Calculated properties

According to r2SCAN, an O atom (bonded to 1 Ga and 2 Zn; 3.82 Å from the defect) at interstitial H (charge +1; as a hydroxyl; nearest metals Ga at 2.3 Å, In at 2.7 Å, In at 2.8 Å, Ga at 2.8 Å and In at 3.0 Å) in amorphous InGaZnO4 (remark: not checked against measurements; a learned potential made the glass; without the cell's charged background, about 0.2 eV higher per unit of positive charge; with the core hole its sign may differ) has an initial-state O 1s core-level binding energy shift relative to the O average in the defect-free film of -0.15 eV and an initial-state O 1s core-level binding energy shift relative to the same atom in the defect-free structure of 0.27 eV.